Computed values

Crystal  Case  Theory  Remark  Quadrupole coupling C_Q of ⁶⁷Zn [MHz]
InGaZnO₄ quenched into the amorphous state at 3 K ps⁻¹  Zn atom (bonded to 4 O; 2.27 Å from the defect) at interstitial H (charge -1; as H on metal; nearest metals In at 1.8 Å, Zn at 1.9 Å, Zn at 2.1 Å, Zn at 2.3 Å and In at 3.2 Å)  HSE06 on r2SCAN geometries  such values missed their lab check; a learned potential made the glass; usually not the lowest form at this charge; includes a lasting rearrangement of the glass; the sign means little, as η is near 1  -22.5